Simulation summary

TASK on r2SCAN geometries run on Ge (Fd-3m) with Ga on 0.463% of the Ge sites (2.0×10²⁰ cm⁻³), periodic array of neutral dopants, at the undoped r2SCAN lattice, no spin-orbit coupling, conduction band edge taken at L (remark: not checked against measurements) finished: cell volume times rms matrix element of the dopant potential between valence states separated by 0.37 Å⁻¹ and lying 0.16 eV from the band edge = 75 eV Å³
r²SCAN run on non-crystalline InGaZnO₄ formed by cooling at 3 kelvin per picosecond, In atom (bonded to 5 O; 3.89 Å from the defect) at an O vacancy holding two H (charge +2; as one H on metal and a hydroxyl; the missing O was bonded to 1 In, 1 Ga and 1 Zn; nearest metals In at 2.0 Å, Ga at 2.0 Å, Zn at 2.5 Å, Zn at 2.9 Å and Ga at 2.9 Å) (remark: not checked against measurements; a learned potential made the glass; without the cell's charged background, about 0.2 eV higher per unit of positive charge; with the core hole its sign may differ) finished: initial-state ΔBE(In 1s) vs. the In mean in the defect-free film = 0.04 eV, ΔEB(In 1s, initial state) with respect to the same site in the defect-free cell = 0.04 eV
rev-vdW-DF2 run on MoO₂(NH₂)Br* dissociation to MoO₂(NH₂)* and Br* on the Mo/N termination of β-Mo₂N(001) (remark: this method puts whole depositions too far uphill) finished: reaction energy for separately adsorbed reactants and products = 0.21 eV
r²SCAN run on amorphous ternary oxide containing indium and gallium in a mole ratio of 2 to 1, Ga atom (bonded to 5 O; 2.49 Å from the defect) at interstitial H (charge +1; as a hydroxyl; nearest metals Ga at 2.5 Å, Ga at 2.6 Å, In at 2.7 Å, In at 2.8 Å and In at 2.9 Å) (remark: such values missed their lab check; a learned potential made the glass) finished: C_Q(⁷¹Ga) = 10.2 MHz, quadrupolar asymmetry = 0.85
ωB97M-V//ωB97X-D3(BJ) run on gas-phase dissociation GaMe3(SMe2)⁻ (in loosely held pieces) → GaMe2(SMe2)⁻ (as loosely held pieces) + CH3 (remark: not checked against measurements) finished: dissociation energy (T = 0 K) = 2.63 eV
optB88-vdW//rev-vdW-DF2 run on surface reaction AlH(CH₃)₂Cl* + Ir(CO)₃* ⟶ Ir(CH₃)(CO)₃* + AlH(CH₃)Cl* on the Al/Ir-terminated IrAl(110) slab (remark: the same calculation in rev-vdW-DF2 missed its lab check; a bond is so stretched that an adsorbate may be little more than its pieces) finished: activation energy relative to the separately adsorbed reactants = 1.48 eV
GGA-PBEsol run on cubic LiAg₂Ge (space group Fm3̄m, #225) (remark: not checked against measurements) finished: ρλ at constant λ = 11.7 ×10⁻¹⁶ Ω m²
optB88-vdW//r2SCAN+rVV10 run on bare Mo(110) surface, reaction Mo(CO)6 → Mo(CO)5* + CO* at a full inhibitor layer of ethanethiol (bound by EtSH → C2H5S* + ½ H2; 5.9 per nm²), less one molecule per cell,, in-plane cell area 1.54 nm² (remark: not checked against measurements; from a constrained structure, not a true saddle; the inhibitors move aside, over an unknown barrier; the top may be a constrained point on the way into the layer) finished: apparent barrier (transition state vs. separated reactants) = 0.99 eV, inhibitor-induced shift in transition-state energy (inhibited minus uninhibited surface, each at its best site) = 5.31 eV
r2SCAN ΔSCF on r2SCAN+rVV10 geometries run on OH-terminated α-cristobalite SiO₂(101) bearing 4.9 single Si–OH groups per square nanometer, Sc atom (bonded to 11 C, and to O of the surface) of intact adsorbed ScCp3, surface coverage 0.61 nm⁻² (remark: not checked against measurements; partly dissociated, with a bond stretched by over 18%; less sure for a transition metal in a compound) finished: core-level Sc 2p3/2 binding-energy shift (relative to Sc bonded to 15 C in gaseous ScCp3) = -0.70 eV, initial-state part of the Sc 2p3/2 shift (relative to Sc bonded to 15 C in gaseous ScCp3) = -0.18 eV, final-state (screening) part of the Sc 2p3/2 shift (relative to Sc bonded to 15 C in gaseous ScCp3) = -0.52 eV
DD-PBE0 run on H_i in a-In-Ga-Zn-O (In:Ga:Zn = 1:1:4), EF at CBM, ½H₂ as reference state, 156-atom structure no. 4 (remark: a learned potential made the glass; the activation energy is too high, to judge by measurements) finished: formation plus migration energy for long-range diffusion, from the lowest-energy site, charge state +1 = 0.70 eV
LAK on r2SCAN geometries run on amorphous oxide with a metal composition of In:Ga:Zn = 5:1:6, O atom (bonded to 2 In and 2 Zn; 3.36 Å from the defect) at an O vacancy (charge +2; the missing O was bonded to 1 In and 3 Zn; nearest metals Zn at 1.8 Å, Zn at 2.4 Å, Zn at 2.5 Å, Zn at 2.9 Å and In at 3.2 Å) (remark: such values missed their lab check; a learned potential made the glass) finished: ¹⁷O quadrupolar coupling constant C_Q = 1.80 MHz
transition-state theory on optB88-vdW//r2SCAN+rVV10 run on bare Ru(0001) surface, reaction C5H14NSi* + H2 → SiMe3(NMe2) + H* at a full inhibitor layer of (dimethylamino)trimethylsilane (bound by SiMe3(NMe2) → SiC5H14N* + ½ H2; 1.9 per nm²), 1.57 nm² slab cell, gas phase at 10 Pa (remark: r2SCAN+rVV10 missed its lab check on layers' densities and losses; a barrierless path may exist; includes a rearrangement of the surface; the adsorbed molecule has a nearly broken bond) finished: Arrhenius activation energy for reaction from the adsorbed state (250 °C) = 0.17 eV, log10[k(250 °C)/s⁻¹] for the adsorbed precursor state reacting = 11.4
ωB97X-D3(BJ) run on abstraction saddle point of the gas-phase reaction SiH₃CH₃ + OH → SiH₃CH₂ + H₂O, along the doublet reaction coordinate finished: r_C–H (breaking bond) = 1.21 angstrom, Mayer bond order of the scissile carbon–hydrogen bond = 0.67, O···H separation in the nascent bond = 1.33 angstrom, Mayer bond order (MBO) of the O–H bond being formed = 0.39
r²SCAN run on an N vacancy near the interface of SiO2 on the polar faces of GaN, 1.3 Å into the GaN from interface 1, the Ga face, (0001), of GaN against SiO2 (remark: one site in one model; one charge is only metastable; the defect moves or rebonds away from this site; includes a wider rearrangement of the stack; the same calculation in HSE06 missed its lab check) finished: Et − Ev (0/-1), GaN = 2.47 eV, Et − Ev (-1/-2), GaN = 3.70 eV, Et − Ev (-1/-3), GaN = 3.63 eV
ωB97X-D3(BJ) run on gaseous Cu(hfac)(vtms)⁺, doublet, cation of: (hexafluoroacetylacetonato)(vinyltrimethylsilane)copper finished: ZPVE = 6.096 eV
GGA-PBEsol run on wurtzite GaN co-doped with Li (2.08% of cation sites) and Si (4.17% of cation sites), zero pressure, one Ga₄₅Si₂LiN₄₈ SQS (remark: the same calculation in HSE06 missed its lab check) finished: calculated bandgap (counting any defect levels) = 1.47 eV
r2SCAN on HSE06 geometries run on zinc-blende GaAs (space group F4̄3m, #216), Ga(As), charge -1, spin 1/2, about C3v symmetry, nucleus: As with 4 Ga at 2.45 Å, 7.96 Å from the atom with the most spin, mean of 3 alike (remark: the isotropic part lacks core polarization; in a test radical the isotropic part was over 25% off the all-electron value) finished: Fermi contact hyperfine constant of ⁷⁵As = 6.99 MHz, axial component T of the As-75 hyperfine tensor (A∥ = a_iso + 2T) = 3.50 MHz
scalar-relativistic PBE0 run on neutral Ar atom interacting with a neutral Kr atom in vacuum, lowest-energy electronic solution found, head-on encounter, energy as ECM (remark: the same calculation in r2SCAN missed its lab check on noble gases' repulsion below 80 eV) finished: minimum internuclear distance at a collision energy of 1 eV = 2.548 angstrom, minimum internuclear distance at a collision energy of 3 eV = 2.222 angstrom, minimum internuclear distance at a collision energy of 10 eV = 1.839 angstrom, minimum internuclear distance at a collision energy of 30 eV = 1.462 angstrom, minimum internuclear distance at a collision energy of 100 eV = 1.082 angstrom, minimum internuclear distance at a collision energy of 300 eV = 0.795 angstrom
PBEsol (partly with r2SCAN force constants) + T-matrix and Boltzmann transport run on wurtzite AlN, Si(Al), charge state +1, free-carrier scattering neglected, defect concentration 1 × 10²⁰ cm⁻³, directionally averaged (remark: the same calculation in r2SCAN missed its lab check on dopants that give free carriers; the defect's scattering is probably a little low) finished: lattice thermal conductivity at 300 K with a boundary scattering length of 20 nm = 33.7 W/(m K), lattice thermal conductivity at 300 K with a boundary scattering length of 100 nm = 88.0 W/(m K), lattice thermal conductivity at 300 K with a boundary scattering length of 1000 nm = 184 W/(m K)
RPBE on rescaled r2SCAN geometries run on RhSi (space group Pnma), free-standing 0.64 nm thick (001) film, 8 atomic layers, both faces Si-terminated and cut 0.93 Å above the next Rh layer, 300 K, current along [010] (remark: not checked against measurements) finished: Sharvin conductance per width GSh/W at a Fermi-level offset of -0.2 eV = 6.17 G₀/nm, Sharvin conductance per width GSh/W at a Fermi-level offset of -0.1 eV = 5.31 G₀/nm, Sharvin conductance per width GSh/W at a Fermi-level offset of +0.1 eV = 4.32 G₀/nm, Sharvin conductance per width GSh/W at a Fermi-level offset of +0.2 eV = 5.86 G₀/nm
r2SCAN+rVV10 run on cation-deficient wurtzite AlN with 2.08% of cation sites vacant to compensate Zr on 6.25% of cation sites, (0001) film, biaxial strain ε = +2%, one quasi-random cation arrangement in an Al₄₄Zr₃N₄₈ cell finished: ρ = 3.383 g/cc, effective polar phonon wavenumber perpendicular to c = 623 cm-1, effective polar phonon frequency along the c axis = 506 cm-1
scalar-relativistic Hartree-Fock run on an isolated pair of neutral Si and Os atoms, lowest electronic state found, relative to the separate atoms (remark: not checked against measurements) finished: interaction energy at a separation of 0.6 Å = 833.7 eV, interaction energy at a separation of 0.7 Å = 494.0 eV, interaction energy at a separation of 0.8 Å = 305.5 eV
HSE06 run on baddeleyite-type HfO₂, Si(Hf)-Nᵢ associate, energetically preferred configuration in each charge state (remark: not checked against measurements) finished: Ω_rel for q = +1 with EF at the valence-band maximum = 5.0 Å³, ΔV_rel (q = +1, EF = EC) = 5.0 Å³, change in formation energy per unit tensile biaxial strain in the (001) plane for charge state +1 with the Fermi level at the valence band maximum = 38 meV/%, first derivative of the defect formation energy with respect to tensile strain, [100] uniaxial stress, q = +1, Fermi level pinned at the top of the valence band = -55 meV/%
ωB97M-V//ωB97X-D3(BJ) run on gaseous ZrCl4(SMe2), name: tetrachloro(dimethyl sulfide)zirconium finished: energy change of the cation on relaxation from the neutral geometry (cation consists of weakly bound fragments) = -0.97 eV, ΔE_relax (anion, neutral geometry → anion geometry) = -0.44 eV
harmonic transition-state theory on optB88-vdW//rev-vdW-DF2 run on the reaction Al(CH3CH(CH2)CH3)3* + TiCpCl3* → Al(CH3CH(CH2)CH3)3Cl* + TiCpCl2* on Al-terminated Al3Ti(110) (remark: the same calculation in rev-vdW-DF2 missed its lab check on barriers; only an estimate, as no saddle converged) finished: log10 of the forward rate constant in s⁻¹ at 200 °C, per site at unit coverages = 7.8, log10 of the forward rate constant in s⁻¹ at 300 °C, per site at unit coverages = 8.4, log10 of the forward rate constant in s⁻¹ at 400 °C, per site at unit coverages = 8.9, log10 of the backward rate constant in site⁻¹ s⁻¹ at 300 °C and unit coverages = 0.4
r2SCAN on r2SCAN+rVV10 geometries run on amorphous silicon oxycarbide with 9% C and no H (modelled as Si42C10O64), reaction Si-C + HF → Si-F + H-C of one molecule with one Si-C bond, at one 1.98 Å bond picked for a low product, with the attacked Si bonded to 3 O and 1 C, and the leaving C to 4 Si at angles of 108°, 108° and 120° to the bond (remark: barely checked against measurements; the glass is a bond-switching model; probably about 0.2 eV too low, to judge by coupled cluster on molecules) finished: transition-state energy relative to the gas-phase molecule and pristine glass = 1.57 eV, activation barrier ΔE‡ referenced to the molecule's most stable precursor state at the bond = 2.05 eV
PBE0-D3(BJ)/SMD//B3LYP-D4 with 12 explicit outer waters run on aqueous deprotonation with ligand loss [Ce(OH)₃(H₂O)₄]⁺ → [Ce(OH)₄(H₂O)₂] + H₂O + H⁺ (remark: the same calculation in ωB97M-V/SMD missed its lab check; the method's mean absolute error on like measurements is 2.2 log units) finished: dissociation constant (pKa, 25 °C) = 8.6
r2SCAN+rVV10 run on hydrogenated silicon-rich silicon nitride (SRN, a-SiN:H, H atomic fraction 13%) represented by Si₅₂N₅₆H₁₆, reaction Si-N + H2 → Si-H + H-N of one molecule with one Si-N bond, averaged over 3 representative bonds (remark: barely checked against measurements; the glass is a bond-switching model; probably about 0.2 eV too low, to judge by coupled cluster on molecules; at some sites the attacked bond doesn't fully break; at some sites a higher saddle may lie on the way) finished: transition-state energy relative to the gas-phase molecule and pristine glass = 2.47 eV, activation barrier ΔE‡ referenced to the molecule's most stable precursor state at the bond = 2.35 eV
LC-ωPBE-D3(BJ)/SMD//B3LYP-D4 run on H₂SO₄-assisted hydrolysis of the Si–O bond in the SiO₂ cluster model Si(OH)₂F-OSiH₃ in aqueous solution, 3 extra explicit H2O, [preassociated etchant] = 1 M, associative mechanism (remark: this method missed its lab check) finished: ΔGRC relative to isolated reactants (T = 25 °C) = 21.4 kJ/mol, first transition-state free energy referenced to the reactants at infinite separation (silicon–oxygen bond formation, 25 °C) = 56.5 kJ/mol, Gibbs free energy at 25 °C of adduct intermediate Int1 referenced to the infinitely separated reactants = 40.3 kJ/mol, G(TS2) − G(separated reactants) for H transfer at 25 °C = 60.2 kJ/mol, relative Gibbs energy of the adduct INT2 (25 °C, separated reactants as zero) = 57.5 kJ/mol, ΔG(INT3, adduct) vs. separated reactants at 25 °C = 59.6 kJ/mol
transition-state theory on optB88-vdW//r2SCAN+rVV10 run on bare Cu(111), reaction imidazole → C3H3N2* + H* (by C-H scission), 0.88 nm² cell, gas at 10 Pa (remark: r2SCAN+rVV10 missed its lab check on sticking probabilities) finished: Arrhenius activation energy for reaction from the adsorbed state (250 °C) = 1.12 eV, log10[k(250 °C)/s⁻¹] for the adsorbed precursor state reacting = 1.7, common logarithm of the rate coefficient for the reverse process (per second) at 250 °C = 4.3, log10 of the reaction probability at 250 °C = -7.5
a collision-limit estimate on ωB97M(2)//PBE0-D3(BJ) run on gas-phase reaction [YMe3]2 → 2 YMe3 (remark: not checked against measurements) finished: upper-limit estimate of log10(k∞ / s⁻¹) at T = 200 °C = -5.8, upper-limit estimate of log10(k∞ / s⁻¹) at T = 300 °C = -1.4, upper-limit estimate of log10(k∞ / s⁻¹) at T = 400 °C = 1.6
HSE06 (partly with r2SCAN force constants) + T-matrix and Boltzmann transport run on wurtzite ZnO (space group P6₃mc, #186), As(Zn), charge state +3, free-carrier scattering neglected, defect concentration 1 × 10²⁰ cm⁻³, directionally averaged (remark: the same calculation in r2SCAN missed its lab check on dopants that give free carriers; the defect's scattering is probably a little low) finished: lattice thermal conductivity at 300 K with a boundary scattering length of 20 nm = 7.30 W/(m K), lattice thermal conductivity at 300 K with a boundary scattering length of 100 nm = 11.7 W/(m K), lattice thermal conductivity at 300 K with a boundary scattering length of 1000 nm = 18.6 W/(m K)